Computed values

MS-B86bl gives CrPt6Ni (P4/mmm) an average DOS within approximately ±0.4 eV of the Fermi level of 1.087 states/eV per atom, a spin polarisation near the Fermi level of 10.71 % and a maximum site-projected spin moment of 2.711 μB.

SCAN+rVV10 predicts that Cd substituting for Zn in TiZnGa (P63/mmc) (25% Cd) (remark: doubtful: the average over energy may be far from the value at the Fermi level itself, and can even change the other way) has an average DOS within approximately ±0.4 eV of the Fermi level of 0.424 states/eV per atom.

r²SCAN gives a neutral Ca vacancy in Ca2Pt3PdGe4 (P-4m2) (30-atom cell) an average DOS within approximately ±0.4 eV of the Fermi level of 0.459 states/eV per atom.

HSE06 gives a Sr-for-La substitution (next to 3 As, 2 Bi and 1 Sb) in La4As2SbBi (P2/m) (1/16 substitution) an average DOS within approximately ±0.4 eV of the Fermi level of 0.235 states/eV per atom.

r²SCAN gives neutral O in an interstitial position in PdPt4FeP (P4/mmm) (periodic cell with 28 atoms) (remark: not the ground state) an average DOS within approximately ±0.4 eV of the Fermi level of 0.494 states/eV per atom, a spin polarisation near the Fermi level of -32.96 %, a total spin moment per cell of 18.19 μB and a maximum site-projected spin moment of 3.603 μB.

r2SCAN+SOC predicts that a Zn-for-Sn substitution (4-fold site) in Sn3AlCu4La2 (C222) (1/9 substitution) has an average DOS within approximately ±0.4 eV of the Fermi level of 0.393 states/eV per atom.

HSE06 predicts that Co2Mg2Ge (C2/m) (remark: doubtful: this method may have relaxed the cell to another structure than the given one) has an average DOS within approximately ±0.4 eV of the Fermi level of 0.273 states/eV per atom, a spin polarisation near the Fermi level of -0.63 % and a maximum site-projected spin moment of 1.683 μB.

HSE06 gives a Sb-for-Ir substitution in CuIrCa2N (P4/mmm) (1/6 substitution) an average DOS within approximately ±0.4 eV of the Fermi level of 0.255 states/eV per atom.

MVS predicts that neutral B in an interstitial position in NiPt6Mg5 (Immm) (periodic cell with 36 atoms) has an average DOS within approximately ±0.4 eV of the Fermi level of 0.385 states/eV per atom.

HSE06 gives GaIr2Ca2Si (P4mm) an average DOS within approximately ±0.4 eV of the Fermi level of 0.328 states/eV per atom.

PBEsol predicts that AgPt3La4 (Pmm2) has an average DOS within approximately ±0.4 eV of the Fermi level of 0.782 states/eV per atom.

LDA predicts that In substituting for Ga (next to 2 Co and 3 Ga) in LaCoGa6 (P4/mmm) (1 in 24) has an average DOS within approximately ±0.4 eV of the Fermi level of 0.425 states/eV per atom.

r2SCAN+SOC gives a neutral Sn vacancy in Sc5Ga2Sn (Fmmm) (32-atom cell) an average DOS within approximately ±0.4 eV of the Fermi level of 1.024 states/eV per atom.

r²SCAN gives Rh2PtIn (I4/mmm) an average DOS within approximately ±0.4 eV of the Fermi level of 1.052 states/eV per atom.

HISS gives Ni5Cu7 (P3m1) an average DOS within approximately ±0.4 eV of the Fermi level of 0.215 states/eV per atom, a spin polarisation near the Fermi level of 0.15 % and a maximum site-projected spin moment of 1.200 μB.

BLYP predicts that a Bi-for-Sn substitution (site 2 of 4) in Sn8InCuAu6 (P-3m1) (1/24 substitution) (remark: doubtful) has an average DOS within approximately ±0.4 eV of the Fermi level of 0.363 states/eV per atom.

LDA predicts that a Cl-for-S substitution (site 1 of 4) in Mo3TiS4Se4 (P3m1) (1/16 substitution) has an average DOS within approximately ±0.4 eV of the Fermi level of 0.287 states/eV per atom.

r²SCAN predicts that La substituting for Y in CaYIn6 (P4/mmm) (1 in 4) has an average DOS within approximately ±0.4 eV of the Fermi level of 0.447 states/eV per atom.

HSE06 gives a Zr-for-Ti substitution in Zn6AgTi (P4/mmm) (1/4 substitution) an average DOS within approximately ±0.4 eV of the Fermi level of 0.278 states/eV per atom.

HSE06 gives neutral antisite Ca on the Bi sublattice in Bi3Ca5 (P6_3/mcm) (periodic cell with 32 atoms) an average DOS within approximately ±0.4 eV of the Fermi level of 0.268 states/eV per atom.

r²SCAN predicts that NbCo3Al2 (P4/mmm) has an average DOS within approximately ±0.4 eV of the Fermi level of 0.520 states/eV per atom.

SG4 gives an Au-for-Pt substitution in Pt2LaMg2 (I4/mmm) (1/10 substitution) an average DOS within approximately ±0.4 eV of the Fermi level of 0.482 states/eV per atom.

r²SCAN predicts that AlPdV6 (Pm-3) has an average DOS within approximately ±0.4 eV of the Fermi level of 1.263 states/eV per atom.

LDA predicts that Cu2IrMg3 (P-3m1) has an average DOS within approximately ±0.4 eV of the Fermi level of 0.317 states/eV per atom.